According to r2SCAN+rVV10, tetragonal (P42/nmc) ZrO2 with Pr on 18.8% of the cation sites and compensating vacancies on 4.69% of the O sites (stress-free, one quasi-random Zr26Pr6O61 cell) (remark: this method missed its lab check; the tetragonal cell is distorted, and is tetragonal only on average; nearer to cubic than to tetragonal) has an energy relative to the monoclinic phase of -100.8 meV per formula unit.